Within rev-vdW-DF2, NH2 adsorbed on Ru(0001) precovered with 0.6 cymene per nm² (1.59 nm² cell, cymene: p-cymene) is found to have a d(N_ads–Ru_surf), shortest of 2.11 Å and a r(N–H) within the adsorbate of 1.02 Å.